Calculated properties

Si–C bond breaking by HF molecules in aqueous solution for SiF3–C2H5, a cluster model of an unexposed or plasma-treated low-k dielectric film, associative attack at 1 molar etchant, with 3 more water molecules included explicitly; LC-ωPBE-D3(BJ)/SMD//B3LYP-D4 (remark: this method missed its lab check); Gibbs energy barrier at 25 °C (largest rise from the reactants or any minimum reached first): 136.7 kJ/mol; log10 of the Eyring rate per bond in s⁻¹ (25 °C, 1 mol/L of etchant): -11.1
α-cristobalite SiO2(101) with 4.9 single silanols per nm², etch step (*NH)3SiF + CH3F(g) → (*NH)2SiF2 + *NH(CH3) (CH3F breaking the Si-N back bond; NH in place of three of the site's O neighbours), 1.63 nm² cell; RPBE//r²SCAN+rVV10 (remark: r2SCAN+rVV10 missed its lab check on barriers); reverse barrier (from an intermediate): 2.62 eV
hydroxylated monoclinic HfO2(-111), with 2.3 terminal OH and 2.3 bridging OH per nm², reaction O-H* + O-GaMe2* → (O)2GaMe* + CH4 (later ligand exchange; following O-H* + GaMe3 → O-GaMe2* + CH4; the grafted Ga is bonded to one O and one OH of the surface), periodic cell with a 1.31 nm² cross section; transition-state theory on HSE06-D3(BJ)//r²SCAN+rVV10 (remark: r2SCAN+rVV10 missed its lab check on barriers); log10 of the rate constant of crossing the barrier in s⁻¹ (100 °C): -8.4; log10 of the rate constant of crossing the barrier in s⁻¹ (200 °C): -3.9; log10 of the rate constant of crossing the barrier in s⁻¹ (300 °C): -0.9; log10 of the rate constant of crossing the barrier in s⁻¹ (400 °C): 1.2
zircon-type ZrSiO4, phosphorus–phosphorus defect pair (P_Si–P_Si), most stable geometry for each charge state; DFT-HSE06 (remark: the pair may not be bound; not checked against measurements); lowest principal value of the elastic dipole (positive if it expands the crystal) (charge +2, Fermi level at the valence band top): -9.9 eV; middle principal value of the elastic dipole (positive if it expands the crystal) (charge +2, Fermi level at the valence band top): -2.3 eV; highest principal value of the elastic dipole (positive if it expands the crystal) (charge +2, Fermi level at the valence band top): -2.1 eV
substrate-free single-layer h-BN, one impact of a neutral 25 eV Ar atom, incident along the normal, on a line that passes 0.08 Å from N at the top and 1.38 Å from B at the top, slab at 0 K, at the moment of the greatest force on the projectile; r²SCAN molecular dynamics (remark: one trajectory, not a mean); force on the projectile: 26.5 eV/Å; distance from the projectile to the nearest N atom: 1.73 Å; depth of the projectile (below the host's highest atom, negative above it): -1.41 Å; kinetic energy of the projectile: 10.11 eV
bare Ge(100), with buckled dimers (p(2×2)), surface Ge atom (bonded to 3 Ge, and to Hf of the adsorbate; 0.4 Å below the adsorbate-free surface's top heavy atom) beside the adsorbed product of the step Hf(NMe2)3* → Hf(NMe2)2* + NMe2* (earlier: Hf(NMe2)4 dissociates at its bond to NMe2), coverage 0.78 per nm²; r²SCAN+rVV10 (remark: the product may have lower forms); shortest bond length Ge-Ge: 2.48 Å; longest bond length Ge-Ge: 2.59 Å; bond length Ge-Hf (to the adsorbate): 2.64 Å
TiAlN2 [No. 141], S at a vacancy trap on the Al sublattice, S with 2 NN N, one host atom moved: Ti_Ti → Ti_Al; PBEsol on rescaled r²SCAN geometries (remark: not checked against measurements; the small cell strains the interstitial, raising its energy; the lone vacancy reconstructs, with one Ti atom moved from its own site to a site of Al); binding energy of interstitial S to the vacancy (positive if they attract, without zero-point energy): 1.43 eV; binding energy of interstitial S to the vacancy (positive if they attract, with zero-point energy from r2SCAN): 1.43 eV
adsorbed CH3CHOH on the ruthenium (0001) surface already bearing 1.9 methylcyclopentadienyl groups per square nanometer, simulation cell of 1.59 nm² in the surface plane; rev-vdW-DF2; net Bader charge on the adsorbate: -0.31 e; work function change on adsorption: -0.15 eV; highest harmonic wavenumber of the adsorbate: 3420 cm-1
WO3 [No. 14], palladium on the tungsten site (Pd_W); DD-RSH-CAM (remark: less sure for a partly filled d or f shell; a charge may not be stable); transition level above valence band (-1/-2): 2.24 eV; transition level below conduction band (-1/-2): 1.62 eV; transition level above valence band (-2/-3): 2.47 eV; transition level below conduction band (-2/-3): 1.39 eV
Si-N bond-breaking reaction in wet etching of silicon nitride (modeled as a Si(OH)2F-NHSiH3 cluster) by aqueous HF2⁻ with NH4⁺, 1 M pre-complexed etchant, +3 explicit H2O, associative route; ωB97M-V/C-PCM//B3LYP-D4 (remark: this method missed its lab check); Gibbs energy of the product complex relative to the separated reactants (25 °C): -35.5 kJ/mol
Ir-on-Ir(100) thermal ALD recipe with the dosing order (MeCp)Ir(1,5-COD) → H2O, doses: 10 Pa for 2 s then 100 Pa for 10 s, with 5 s purges, cod: 1,5-cyclooctadiene; a mean-field microkinetic model on r²SCAN+rVV10//rev-vdW-DF2 (worse than guessing on published processes) (remark: this model missed its lab check; the model has no sink for the precursor's carbon, so any that stays limits growth; no growth of Ir, with solid C favoured; that may be false, as this functional puts deposition too far uphill); net Ir growth per cycle (100 °C): 0.00 atoms/nm²; net Ir growth per cycle (200 °C): 0.00 atoms/nm²
additional iridium atom in the amorphous La2Si2O7 matrix, total cell charge 0, mean over cells of the lowest-energy site; DFT-r2SCAN (remark: this method missed its lab check; a learned potential made the glass); distance from Ir to its nearest atom: 1.93 Å